triclinic C12H16F6N2O4V2 (P-1) by r2SCAN+rVV10 → Pugh's ratio B/G 2.95, longitudinal wave velocity 4.82 km s⁻¹, transverse wave speed cT 2.33 km s⁻¹, Debye sound velocity vD 2.62 km s⁻¹, ΘD 372 K, glass limit of κ_lat 1.2 W/(m·K)
tetragonal Ti-Ga-Al compound Ti2Ga2Al (P4/m) by r²SCAN (remark: metallic, and in good metals electrons carry most of the heat) → Pugh's ratio B/G 1.44, longitudinal wave velocity 6.41 km s⁻¹, transverse wave speed cT 3.85 km s⁻¹, Debye sound velocity vD 4.26 km s⁻¹, ΘD 508 K, glass limit of κ_lat 1.3 W/(m·K)
Ba2CaBi2 (Cmc21) by r2SCAN+rVV10 → Pugh's ratio B/G 1.92, longitudinal wave velocity 2.79 km s⁻¹, transverse wave speed cT 1.55 km s⁻¹, Debye sound velocity vD 1.72 km s⁻¹, ΘD 146 K, glass limit of κ_lat 0.27 W/(m·K)
hexagonal Hf-Ti-Sn compound Hf3Ti2Sn3 (P63/mcm) by r²SCAN (remark: metallic, and in good metals electrons carry most of the heat) → Pugh's ratio B/G 2.11, longitudinal wave velocity 4.49 km s⁻¹, transverse wave speed cT 2.42 km s⁻¹, Debye sound velocity vD 2.70 km s⁻¹, ΘD 294 K, glass limit of κ_lat 0.70 W/(m·K)
(NH4)2Cu2P6O18·8H2O (P-1) by r2SCAN+rVV10 → Pugh's ratio B/G 2.37, longitudinal wave velocity 4.94 km s⁻¹, transverse wave speed cT 2.57 km s⁻¹, Debye sound velocity vD 2.88 km s⁻¹, ΘD 411 K, glass limit of κ_lat 1.3 W/(m·K)
Ba3Te2Se (P-3m1) by r2SCAN+rVV10 → Pugh's ratio B/G 1.74, longitudinal wave velocity 3.48 km s⁻¹, transverse wave speed cT 1.99 km s⁻¹, Debye sound velocity vD 2.21 km s⁻¹, ΘD 191 K, glass limit of κ_lat 0.35 W/(m·K)
tetragonal lithium silver indium sulfide LiAgIn2S4 (I-4) by r²SCAN → Pugh's ratio B/G 2.92, longitudinal wave velocity 4.10 km s⁻¹, transverse wave speed cT 1.99 km s⁻¹, Debye sound velocity vD 2.23 km s⁻¹, ΘD 231 K, glass limit of κ_lat 0.54 W/(m·K)
Ba7H12Cl2 (P-6) by r²SCAN → Pugh's ratio B/G 1.61, longitudinal wave velocity 3.80 km s⁻¹, transverse wave speed cT 2.21 km s⁻¹, Debye sound velocity vD 2.45 km s⁻¹, ΘD 270 K, glass limit of κ_lat 0.62 W/(m·K)